Simulation summary

Q: What does transition-state theory on rev-vdW-DF2//r2SCAN+rVV10 give for the etch step (*O)SiF3 + Cl(g) → *O• + SiClF3(g) (Cl• breaking the last Si-O back bond, from the Si side; once the site has reacted with 1 HF) on amorphous-phase SiO2, θ(F) = 4.1 nm⁻² (Si site, starting bonds (Å): F 1.56, F 1.56, F 1.57, O 1.60, cell 1.45 nm²) (remark: r2SCAN+rVV10 missed its lab check on barriers; one patch of a glass that a learned potential made; one site of one small amorphous model; semilocal DFT tends to lower or remove radicals' barriers; the products lie above the transition state; the surface is metastable, as it has a lower form)?
A: The log10 of the rate constant (s⁻¹) from the adsorbed state at 25 °C is -3.6 and the log10 of the rate constant (s⁻¹) from the adsorbed state at 250 °C is 3.1.